DFT results

We ran r2SCAN+rVV10 on the reaction B-O + HF → B-F + H-O of one molecule with one B-O bond in B/P co-doped amorphous silica (3 B and 2 P per 14 Si, Si28B6P4O75 supercell) (single typical bond, r = 1.36 Å, nearest neighbors 3 O for the attacked B and 1 B + 1 Si for the leaving O, θ = 124° at that O, molecule alongside but not yet reacted) (remark: the glass is a bond-switching model) and found that its distance of the departing oxygen atom from the attacked boron atom is 1.38 Å, its r(B_attacked–F_molecule) is 3.08 Å, its r(F_mol···H_transferred) is 0.95 Å and its leaving O–transferred H separation is 1.81 Å.